DFT results

double perovskite Cs2BiCuCl6 (space group Fm-3m)
functional: r²SCAN+rVV10
highest nuclear quadrupole resonance frequency of chlorine: 12.7 MHz

lithium tin bromide Li2SnBr6 (space group R-3)
functional: r²SCAN+rVV10
highest nuclear quadrupole resonance frequency of bromine: 130 MHz

intermetallic ScTiCoRu (space group P4mm)
functional: DFT-r2SCAN
highest nuclear quadrupole resonance frequency of ruthenium: 8.91 MHz

francium potassium scandium iodide Fr2KScI6 (space group Fm-3m)
functional: r²SCAN+rVV10
highest nuclear quadrupole resonance frequency of iodine: 86.5 MHz